{"compound": "monoclinic AlIrI2Br4", "space_group": "C2/c, No. 15", "system": "Be replacing Al", "method": "the study of a defect (r2SCAN+rVV10, against HSE06's band edges, with one trapped carrier's self-interaction removed)", "dopant's formation energy in mid-gap [eV]": 0.53}
{"compound": "α-HfNBr", "system": "Sc replacing Hf", "method": "the study of a defect (r2SCAN+rVV10, against HSE06's band edges)", "dopant's formation energy in mid-gap [eV]": 0.60}
{"compound": "monoclinic Sr2BiInO6", "space_group": "P21/c, No. 14", "system": "Na replacing Sr", "method": "the study of a defect (r2SCAN, against HSE06's band edges)", "dopant's formation energy in mid-gap [eV]": 2.41}
{"compound": "hexagonal Ba3Ca4H12Br2", "space_group": "P-6, No. 174", "system": "Na replacing Ca", "method": "the study of a defect (r2SCAN, against HSE06's band edges)", "dopant's formation energy in mid-gap [eV]": 1.25}
{"compound": "trigonal Ba2MgH6", "space_group": "P-3m1, No. 164", "system": "Cs replacing Ba", "method": "the study of a defect (r2SCAN+rVV10, against HSE06's band edges)", "dopant's formation energy in mid-gap [eV]": 1.57}
{"compound": "Ba2MgH2Se2", "space_group": "I4/mmm", "system": "K on Ba's site", "method": "the study of a defect (r2SCAN, against HSE06's band edges)", "dopant's formation energy in mid-gap [eV]": 1.01}